Simulation summary

We ran r2SCAN-L on Sn2ZrSe6 (space group No. 148) ((0001) biaxial strain, ε∥ = -3.6%, ε⊥ = 0) and found that its calculated lowest direct band-gap energy E_dir is 0.814 eV. When W2Re2TeSSe6 (space group No. 6) is calculated with HISS, the calculated band gap is 0.00 eV. When Zn3Al (space group No. 194) is calculated with r2SCAN+SOC, the formation enthalpy is 0.07 eV atom⁻¹. When Ga4Si (space group I4/m) is calculated with HSE (remark: without LO-TO splitting), the highest-frequency Γ mode without LO–TO splitting is 170 cm^-1. We ran r²SCAN on BeCd2S3 (space group No. 164) and found that its volume per atom is 17.6 A^3/atom. When In3Al2P2Sb3 (space group No. 160) is calculated with GGA-PBEsol (remark: without LO-TO splitting), the highest-frequency Γ mode without LO–TO splitting is 331 cm^-1. When rocksalt MgSe (space group No. 225) ((110) biaxial strain, ε∥ = +4.5%, ε⊥ = 0) is calculated with r²SCAN, the mean nearest-neighbour distance is 2.794 Å, the shortest Mg nearest-neighbour distance is 2.794 Å and the maximum first-shell Mg–neighbour separation r_max is 2.855 Å. We ran HSE06+D3(BJ) on Hf2TaSe4Te2 (space group No. 156) and found that its incompressibility is 43 GPa. We ran GGA-PBEsol on Ti3MoRu2 (space group No. 65) and found that its incompressibility is 217 GPa. When Ag2AlBSe4 (space group No. 82) is calculated with MS2, the calculated lowest direct band-gap energy E_dir is 1.771 eV. When LaFe2Al (space group R-3m) is calculated with HSE, the density of states within about 0.2 eV of the Fermi energy is 0.591 states/eV per atom, the spin polarization near the Fermi level is -6.81 % and the highest spin moment of any atom is 2.928 μB. When In6P2As3Sb (space group No. 115) is calculated with AK13, the orientationally averaged effective hole mass (harmonic average) is 0.165 m₀.